Compound; Space group; expt.; Theory; Remark; E_form [eV/atom]
TiMoN2; Amm2; -; optB86b-vdW; doubtful: it includes the strain energy of another functional's geometry; -1.29
TiNbSi2; Immm; -; r2SCAN; -; -0.46
ZnScGaS3Te; P1; -; LAK; doubtful: it includes the strain energy of another functional's geometry; -1.14
ScPtAgIn; F-43m; -; HSE06; -; -0.76
SnCSi; Imm2; -; PBEsol; -; 0.59
Y2InSi; Amm2; -; PET-OMAD-S (machine-learned potential); -; -0.68
Ga2Al2As3Sb; R3m; -; SCAN; doubtful: it includes the strain energy of another functional's geometry; -0.39
cubic magnesium metasilicate perovskite; -; MgSiO3 (enstatite, Pbca): formation enthalpy -1550 kJ/mol (298 K); RPA@r2SCAN; -; -2.67
AgScPbO4; I-4; -; r2SCAN; -; -1.52
Cd4SSeTe2; P3m1; -; MACE-MPA-0 (machine-learned potential); -; -0.53
TaAuCu; P-6m2; -; r2SCAN+rVV10; -; -0.04
Ag2CuRu; P4mm; -; PBEsol; -; 0.32